DFT results

| Compound | System | Method | Remark | Log10 of the uptake rate on Si3N4 over that on SiO2 (150 °C) | Log10 of the uptake rate on Si3N4 over that on SiO2 (250 °C) |
|---|---|---|---|---|---|
| amorphous Si3N4 with 4.3 NH2 and 4.3 NH per nm² versus amorphous SiO2 with 4.1 OH per nm² | initial uptake of HfCl4 after the inhibitor (dimethylamino)trimethylsilane (100 Pa; a full layer wherever it stays), precursor at 10 Pa | transition-state theory on rev-vdW-DF2//r2SCAN+rVV10 (no better than guessing on published processes) | this method missed its lab check on sticking probabilities; first steps on ideal surfaces, not a film's selectivity; one patch of a glass that a learned potential made; the slab has a lower form; this approach missed its lab check on selectivity; uptake on Si3N4 may be too high; uptake on SiO2 may be too high | 16.5 | 14.3 |